Formula & System & Method & Remark & Hf-177 isotropic HFCC [MHz] & ¹⁷⁷Hf anisotropic hyperfine parameter b (A∥ = a + 2b) [MHz] \\
\hline
ferroelectric orthorhombic HfO2 & pair made of Y at the Hf position and interstitial H, charge +1, spin 1/2, about C1 symmetry, nucleus: Hf with 7 O at 2.03 to 2.31 Å, 4.53 Å from the atom with the most spin & PBEsol on HSE06 geometries & the electron may be partly the host's own; the isotropic part lacks core polarization & 0.53 & 2.29 \\